{"formula": "the gas-phase dissociative electron attachment e⁻ + Nb(O)H(OiPr)2 → NbO(OiPr)2⁻ + H", "xc": "r2SCAN-D4//ωB97X-D3(BJ)", "remark": "not checked against measurements", "thermodynamic energy threshold E_thr at 0 K [eV]": 2.40}
{"formula": "gas-phase dissociative ionization e⁻ + SiH2(SMe) → SiH2 + SMe⁺ (rearranged) + 2 e⁻", "xc": "B2GP-PLYP-D3(BJ)//ωB97X-D3(BJ)", "remark": "not checked against measurements", "thermodynamic energy threshold E_thr at 0 K [eV]": 10.67}
{"formula": "gas-phase dissociative ionization e⁻ + Rh(allyl)(CO)2 → Rh(CO)2 + allyl⁺ + 2 e⁻", "xc": "CCSD(T)//ωB97X-D3(BJ)", "remark": "not checked against measurements", "thermodynamic energy threshold E_thr at 0 K [eV]": 11.58}
{"formula": "gas-phase dissociative ionization e⁻ + S(OH)(OtBu) → S(OtBu) + OH⁺ + 2 e⁻", "xc": "r2SCAN-D4//ωB97X-D3(BJ)", "remark": "not checked against measurements", "thermodynamic energy threshold E_thr at 0 K [eV]": 15.97}
{"formula": "the gas-phase dissociative ionization e⁻ + Zr(tBu)(OMe)3 → Zr(OMe)3 + tBu⁺ + 2 e⁻", "xc": "ωB97M-V//ωB97X-D3(BJ)", "remark": "not checked against measurements", "thermodynamic energy threshold E_thr at 0 K [eV]": 9.22}
{"formula": "gas-phase dissociative electron attachment e⁻ + Co(CO)2(NO)(NCMe) → Co(CO)2(NCMe) + NO⁻", "case": "NCMe: acetonitrile", "xc": "r2SCAN-D4//ωB97X-D3(BJ)", "remark": "not checked against measurements", "thermodynamic energy threshold E_thr at 0 K [eV]": 1.88}
{"formula": "gas-phase dissociative ionization e⁻ + Ni(vtms)(CO)3 → Ni(CO)3 + SiMe3(vinyl)⁺ + 2 e⁻", "case": "vtms: vinyltrimethylsilane", "xc": "PBE0-D3(BJ)//ωB97X-D3(BJ)", "remark": "not checked against measurements; the double hybrid and the other functionals disagree", "thermodynamic energy threshold E_thr at 0 K [eV]": 9.70}
{"formula": "the gas-phase dissociative ionization e⁻ + GaMe(OtBu) → GaMe⁺ + OtBu + 2 e⁻", "xc": "CCSD(T)//ωB97X-D3(BJ)", "remark": "not checked against measurements", "thermodynamic energy threshold E_thr at 0 K [eV]": 10.35}
{"formula": "gas-phase electron-impact dissociative ionization Nb(SiH3)Cl4 + e⁻ → SiH3⁺ + NbCl4 + 2e⁻", "xc": "CCSD(T)//ωB97X-D3(BJ)", "remark": "not checked against measurements", "thermodynamic energy threshold E_thr at 0 K [eV]": 9.55}
{"formula": "gas-phase ion-pair formation e⁻ + WHEt5 → WEt5⁺ + H⁻ + e⁻", "xc": "ωB97M-V//ωB97X-D3(BJ)", "remark": "not checked against measurements", "thermodynamic energy threshold E_thr at 0 K [eV]": 7.46}
{"formula": "gas-phase dissociative ionization e⁻ + SbH2(OSiMe3) → SbH2 + OSiMe3⁺ (rearranged) + 2 e⁻", "xc": "PBE0-D3(BJ)//ωB97X-D3(BJ)", "remark": "not checked against measurements", "thermodynamic energy threshold E_thr at 0 K [eV]": 9.30}
{"formula": "gas-phase ion-pair formation e⁻ + HfF(NMe2)2 → HfF(NMe2)⁻ + NMe2⁺ (rearranged) + e⁻", "xc": "B2GP-PLYP-D3(BJ)//ωB97X-D3(BJ)", "remark": "not checked against measurements", "thermodynamic energy threshold E_thr at 0 K [eV]": 9.28}